Simulation summary

Crystal, Symmetry, System, Theory, Remark, Result
"hydroxylated hexagonal La2O3(0001), with 10.0 OH per nm²", -, "surface O atom (bonded to H and 2 La; accepting an H bond from O; 0.2 Å above the adsorbate-free surface's top heavy atom) beside intact adsorbed HCOOH, coverage 0.83 per nm²", PBEsol ΔSCF on r2SCAN+rVV10 geometries, "its lab check passed, but had no case like this; one of several forms of this termination; the surface is metastable, as it has a lower form; at best metastable, as a reacted form is lower; a bond of the surface opens; a little less sure, as it converged slowly", "core-level O 1s binding energy (from the vacuum level of the adsorbate-free surface, calibrated to one measured line) 534.63 eV"
amorphous phase of In-Ga-Zn-O with 2:1:3 cation stoichiometry, -, "Zn atom (bonded to 4 O; 3.78 Å from the defect) at an O vacancy holding one H (charge +1; as H on metal; the missing O was bonded to 1 In and 2 Zn; nearest metals Zn at 1.8 Å, In at 2.0 Å, Zn at 2.6 Å, Zn at 3.4 Å and Zn at 3.4 Å)", LAK on r2SCAN geometries, such values missed their lab check; a learned potential made the glass, quadrupole coupling C_Q of ⁶⁷Zn 26.2 MHz
amorphous phase of In-Ga-Zn-O with 1:4:1 cation stoichiometry, -, "Ga atom (bonded to 6 O; 3.98 Å from the defect) at an O vacancy (charge +2; the missing O was bonded to 3 Ga; nearest metals Ga at 2.4 Å, Ga at 2.8 Å, Ga at 2.9 Å, Ga at 3.2 Å and Ga at 3.3 Å)", DFT-r2SCAN, "not checked against measurements; a learned potential made the glass; includes a lasting rearrangement of the glass; without the cell's charged background, about 0.2 eV higher per unit of positive charge; with the core hole its sign may differ", initial-state Ga 1s binding-energy shift (relative to its element's mean in the defect-free film) 0.13 eV; initial-state Ga 1s binding-energy shift (relative to the same atom without the defect) 0.18 eV
Ru, Fm-3m, "under a constant hydrostatic pressure of 4 GPa, in tension along [100], other stresses relaxed, stress and strain counted from the hydrostatic state", DFT-r2SCAN, past the first instability in r2SCAN, distance between the Ru-Ru neighbours that the load stretches most (at 7.5% tensile strain) 2.741 Å; distance between the Ru-Ru neighbours that the load stretches most (at 10% tensile strain) 2.769 Å; distance between the Ru-Ru neighbours that the load stretches most (at 12.5% tensile strain) 2.798 Å; distance between the Ru-Ru neighbours that the load stretches most (at 15% tensile strain) 2.829 Å; distance between the Ru-Ru neighbours that the load stretches most (at 17.5% tensile strain) 2.859 Å; distance between the Ru-Ru neighbours that the load stretches most (at 20% tensile strain) 2.891 Å